First-principles data

Crystal, Space group, Theory, Result
RbSnI3, "Pnma, orthorhombic", PBE, net magnetization 0.00 μB per atom
AsP3S4, "R3m, rhombohedral", r²SCAN+D4, average volume per atom 27.9 Å³/atom